First-principles data

| Formula | Space group | Case | Method | Remark | Result |
|---|---|---|---|---|---|
| Mg2 O4 Pb1 | C2/m | - | WC | doubtful | hole mass (harmonic mean over directions) 2.215 m_e |
| copper(II) molybdate (CuMoO₄) | Cmcm | - | HLE16 | doubtful | hole mass (harmonic mean over directions) 5.837 m_e |
| Se1 Te2 Zn3 | C222 | biaxially strained by -0.75% in the (001) plane | HLE17 | doubtful | hole mass (harmonic mean over directions) 0.472 m_e |
| Bi1 K1 Sr1 | P4/nmm | - | TASK | doubtful | hole mass (harmonic mean over directions) 5.444 m_e |
| Al1 In1 S3 | P6₃/mmc | +2% equibiaxial strain in (10-10), other strain components zero | PBEsol | - | hole mass (harmonic mean over directions) 0.880 m_e; energy relative to the unstrained cell 8.971 meV/atom; mean in-plane stress, positive in tension 3.449 GPa |
| Cd1 In4 P4 S1 | R3m | biaxially strained by -1% in the (0001) plane | r2SCAN | - | hole mass (harmonic mean over directions) 0.216 m_e; energy relative to the unstrained cell 2.326 meV/atom; mean in-plane stress, positive in tension -1.404 GPa |
| Cs2 I5 Sc1 | P4/mmm | +1.5% [001] uniaxial strain | HSE06 | doubtful | hole mass (harmonic mean over directions) 0.925 m_e |
| SO3 | P21/c | +2.25% shear strain between [001] and [010] | rev-vdW-DF2 | - | hole mass (harmonic mean over directions) 3.572 m_e; median energy of the optical transitions 10.13 eV; energy relative to the unstrained cell 0.192 meV/atom; shear stress 0.190 GPa |